Task: estimate the HSE06 result for tetragonal HfBa2O4 (space group I4/mmm, #139).
Answer: computed band gap 4.8 eV

Task: estimate the HSE06 result for olivine-type Mg2GeS4.
Answer: computed band gap 3.5 eV